compound & case & method & remark & enthalpy relative to the separated reactants at 298 K [kJ mol⁻¹] \\
\hline
reactant complex of the gas-phase reaction Ru(chd)(CO)2 + Si(NH2)(OSiH3)3 → RuH(NHSi(OSiH3)3)(chd)(CO)2 & singlet; second reactant: a molecular model of an amino group on oxide; surface modeled: silicon oxynitride; chd: 1,3-cyclohexadiene & PBE0-D3(BJ)//ωB97X-D3(BJ) & not checked against measurements & -130.1 \\
an intermediate of the gas-phase ligand exchange Nb(N(CH3)2)5 + AlH3 → NbH(N(CH3)2)4 + AlH2(N(CH3)2) & singlet, with both the old and the new bonds & r2SCAN-D4//ωB97X-D3(BJ) & not checked against measurements & -153.9 \\